Computed values

At the PBEsol level, B2 CaTl (remark: without LO-TO splitting) shows a highest Γ-point phonon frequency of 135 cm⁻¹.
Experimentally, NaBr (Fm-3m) has a band gap of 7.5 eV (NaCl structure, approximate value). According to GW (G₀W₀@PBE), rock-salt NaBr (Fm-3m) has a computed energy gap of 6.76 eV.
At the EAM (force field) level, tetragonal MoTaW2 (P4mm) shows a lowest zone-center optical phonon frequency (negative if imaginary) of 117.4 cm⁻¹.
According to Stillinger-Weber (force field), zinc-blende CdTe (F-43m) (+0.75% biaxial strain in the (111) plane) has an energy relative to the unstrained structure of 0.690 meV/atom and an avg. in-plane stress (+ = tension) of 0.423 GPa.